Simulation summary

(001)-oriented Co4GaSe8 surface (space group F-43m), t_film = 15.0 Å; BLYP; mean density of states in a window of roughly ±0.2 eV centred on EF: 0.501 states/eV per atom